{"formula": "Pd4Se", "sg": "P-421c", "case": "-3% biaxial strain in the (001) plane", "xc": "hybrid DFT (HSE06)", "atomic volume [Å³/atom]": 15.4}
{"formula": "V3Hg", "sg": "Pm-3n", "xc": "DFT (PBEsol)", "atomic volume [Å³/atom]": 14.5}
{"formula": "HfTe", "sg": "P-6m2", "xc": "LAK", "atomic volume [Å³/atom]": 24.1}
{"formula": "NaGaIn2Br6", "sg": "R-3", "xc": "PET-MAD-S 1.6 (machine-learned potential)", "atomic volume [Å³/atom]": 30.9}
{"formula": "CoPd", "sg": "P4/mmm", "xc": "MACE-MPA-0 (machine-learned potential)", "atomic volume [Å³/atom]": 13.4}
{"formula": "orthorhombic ordered GaAs0.8Sb0.2", "sg": "Imm2, no. 44", "xc": "DFT (PBEsol)", "atomic volume [Å³/atom]": 23.8}
{"formula": "tetragonal La4Pd3O8", "sg": "I4/mmm, no. 139", "xc": "DFT (r2SCAN)", "atomic volume [Å³/atom]": 14.7}
{"formula": "KYIn2I3Cl3", "sg": "P1", "xc": "r2SCANh", "atomic volume [Å³/atom]": 38.5}